{"formula": "amorphous 3:1:2 indium-gallium-zinc oxide", "case": "Zn atom (bonded to 4 O; 3.88 Å from the defect) at an O vacancy (charge 0; the missing O was bonded to 1 In, 1 Ga and 2 Zn; nearest metals In at 1.4 Å, Zn at 1.8 Å, Zn at 2.6 Å, Ga at 3.0 Å and Ga at 3.6 Å)", "xc": "DFT (r2SCAN)", "remark": "such values missed their lab check; a learned potential made the glass", "quadrupole coupling C_Q of ⁶⁷Zn [MHz]": -13.9, "field-gradient asymmetry η": 0.89}
{"formula": "In-Zn-O in the amorphous phase (In:Zn at. ratio 1:1)", "case": "Zn atom (bonded to 4 O; 3.52 Å from the defect) at an O vacancy holding one H (charge +1; as H on metal; the missing O was bonded to 1 In and 3 Zn; nearest metals Zn at 1.7 Å, In at 2.2 Å, Zn at 2.4 Å, Zn at 2.5 Å and In at 3.3 Å)", "xc": "LAK on r2SCAN geometries", "remark": "such values missed their lab check; a learned potential made the glass", "quadrupole coupling C_Q of ⁶⁷Zn [MHz]": 22.2}
{"formula": "amorphous-phase InGaZnO4", "case": "Zn atom (bonded to 4 O; 3.99 Å from the defect) at interstitial H (charge +1; as a hydroxyl; nearest metals Ga at 2.5 Å, In at 2.6 Å, In at 2.7 Å, In at 2.9 Å and Ga at 2.9 Å)", "xc": "DFT (r2SCAN)", "remark": "such values missed their lab check; a learned potential made the glass; includes a lasting rearrangement of the glass", "quadrupole coupling C_Q of ⁶⁷Zn [MHz]": 13.1, "field-gradient asymmetry η": 0.49}
{"formula": "In-Zn-O in the amorphous phase (In:Zn at. ratio 1:2)", "case": "Zn atom (bonded to 5 O at 2.00 to 2.24 Å), non-defective cell, melt-quench realization 2", "xc": "DFT (r2SCAN)", "remark": "such values missed their lab check; a learned potential made the glass", "quadrupole coupling C_Q of ⁶⁷Zn [MHz]": -10.6, "field-gradient asymmetry η": 0.71}
{"formula": "amorphous 5:1:6 indium-gallium-zinc oxide", "case": "Zn atom (neighbours O at 1.92, 1.97, 2.10 and 2.35 Å; H at 1.64 Å; nearest metal Zn at 2.78 Å; 1.64 Å from the defect) at an O vacancy holding two H (charge 0; as two H on metals; the missing O was bonded to 1 In and 3 Zn; nearest metals Zn at 1.9 Å, Zn at 1.9 Å, In at 2.1 Å, Zn at 2.2 Å and In at 3.6 Å)", "xc": "DFT (r2SCAN)", "remark": "such values missed their lab check; a learned potential made the glass", "quadrupole coupling C_Q of ⁶⁷Zn [MHz]": -19.0, "field-gradient asymmetry η": 0.64}
{"formula": "amorphous 5:1:3 indium-gallium-zinc oxide", "case": "Zn atom (bonded to 4 O; 3.58 Å from the defect) at an O vacancy (charge 0; the missing O was bonded to 2 In, 1 Ga and 1 Zn; nearest metals Ga at 1.8 Å, In at 2.1 Å, In at 2.1 Å, Zn at 2.5 Å and Ga at 3.5 Å)", "xc": "DFT (r2SCAN)", "remark": "such values missed their lab check; a learned potential made the glass", "quadrupole coupling C_Q of ⁶⁷Zn [MHz]": -25.1, "field-gradient asymmetry η": 0.67}
{"formula": "amorphous 2:1:2 indium-gallium-zinc oxide", "case": "Zn atom (bonded to 4 O; 3.47 Å from the defect) at an O vacancy holding two H (charge 0; as two H on metals; the missing O was bonded to 2 In and 2 Zn; nearest metals In at 2.2 Å, In at 2.2 Å, Zn at 2.6 Å, Zn at 3.1 Å and In at 3.7 Å)", "xc": "DFT (r2SCAN)", "remark": "such values missed their lab check; a learned potential made the glass", "quadrupole coupling C_Q of ⁶⁷Zn [MHz]": -23.3, "field-gradient asymmetry η": 0.86}
{"formula": "amorphous 1:3:2 indium-gallium-zinc oxide", "case": "Zn atom (neighbours O at 1.96, 2.00 and 2.03 Å; H at 1.66 Å; nearest metal Zn at 3.04 Å; 1.66 Å from the defect) at interstitial H (charge -1; as H on metal; nearest metals Zn at 1.7 Å, Zn at 1.7 Å, Ga at 2.8 Å, Ga at 3.0 Å and Ga at 3.4 Å)", "xc": "HSE06 on r2SCAN geometries", "remark": "such values missed their lab check; a learned potential made the glass; usually not the lowest form at this charge", "quadrupole coupling C_Q of ⁶⁷Zn [MHz]": 19.7, "field-gradient asymmetry η": 0.12}
{"formula": "Ga-Zn-O in the amorphous phase (Ga:Zn at. ratio 1:5)", "case": "Zn atom (bonded to 4 O at 1.91 to 2.02 Å) (the 2nd highest in coupling of 3 such), non-defective cell, melt-quench realization 1", "xc": "HSE06 on r2SCAN geometries", "remark": "such values missed their lab check; a learned potential made the glass", "quadrupole coupling C_Q of ⁶⁷Zn [MHz]": 24.1}
{"formula": "amorphous 4:2:3 indium-gallium-zinc oxide", "case": "Zn atom (bonded to 5 O; 3.03 Å from the defect) at interstitial H (charge -1; as H on metal; nearest metals In at 2.0 Å, In at 2.0 Å, In at 2.3 Å, Zn at 3.0 Å and Zn at 3.0 Å)", "xc": "HSE06 on r2SCAN geometries", "remark": "such values missed their lab check; a learned potential made the glass; usually not the lowest form at this charge; includes a lasting rearrangement of the glass; the sign means little, as η is near 1", "quadrupole coupling C_Q of ⁶⁷Zn [MHz]": -12.5}
{"formula": "amorphous In-Ga-Zn oxide (In:Ga:Zn = 2:1:3)", "case": "Zn atom (bonded to 4 O at 1.91 to 2.02 Å), defect-free, quenched sample 2", "xc": "LAK on r2SCAN geometries", "remark": "such values missed their lab check; a learned potential made the glass; the sign means little, as η is near 1", "quadrupole coupling C_Q of ⁶⁷Zn [MHz]": -12.9}
{"formula": "In-Zn-O in the amorphous phase (In:Zn at. ratio 1:3)", "case": "Zn atom (bonded to 2 O and 1 H; to 4 O without the defect; 1.48 Å from the defect) at an O vacancy holding one H (charge -1; as H on metal; the missing O was bonded to 1 In and 3 Zn; nearest metals Zn at 1.5 Å, Zn at 1.8 Å, In at 2.0 Å, Zn at 2.5 Å and Zn at 3.1 Å)", "xc": "LAK on r2SCAN geometries", "remark": "such values missed their lab check; a learned potential made the glass; it may ionize in a larger cell; metals trap two of the electrons, and in HSE06 such forms are almost never as stable as charge +1", "quadrupole coupling C_Q of ⁶⁷Zn [MHz]": 12.5}
{"formula": "In-Zn-O in the amorphous phase (In:Zn at. ratio 1:5)", "case": "Zn atom (bonded to 4 O; 3.95 Å from the defect) at an O vacancy holding one H (charge -1; as H on metal; the missing O was bonded to 4 Zn; nearest metals Zn at 1.8 Å, Zn at 1.9 Å, Zn at 2.2 Å, Zn at 2.8 Å and Zn at 3.4 Å)", "xc": "LAK on r2SCAN geometries", "remark": "such values missed their lab check; a learned potential made the glass; it may ionize in a larger cell; metals trap two of the electrons, and in HSE06 such forms are almost never as stable as charge +1", "quadrupole coupling C_Q of ⁶⁷Zn [MHz]": -19.7}
{"formula": "amorphous 2:2:1 indium-gallium-zinc oxide", "case": "Zn atom (bonded to 4 O; 3.16 Å from the defect) at interstitial H (charge -1; as H on metal; nearest metals In at 1.8 Å, In at 2.0 Å, Ga at 2.8 Å, In at 3.1 Å and Zn at 3.2 Å)", "xc": "DFT (r2SCAN)", "remark": "such values missed their lab check; a learned potential made the glass; usually not the lowest form at this charge", "quadrupole coupling C_Q of ⁶⁷Zn [MHz]": 29.0, "field-gradient asymmetry η": 0.32}
{"formula": "amorphous In-Ga-Zn oxide (In:Ga:Zn = 2:3:1)", "case": "Zn atom (bonded to 4 O at 1.86 to 2.08 Å), defect-free, quenched sample 2", "xc": "LAK on r2SCAN geometries", "remark": "such values missed their lab check; a learned potential made the glass", "quadrupole coupling C_Q of ⁶⁷Zn [MHz]": -29.2}
{"formula": "amorphous In-Ga-Zn oxide (In:Ga:Zn = 1:1:4)", "case": "Zn atom (bonded to 4 O at 1.95 to 2.04 Å), defect-free, quenched sample 4", "xc": "LAK on r2SCAN geometries", "remark": "such values missed their lab check; a learned potential made the glass", "quadrupole coupling C_Q of ⁶⁷Zn [MHz]": 20.2}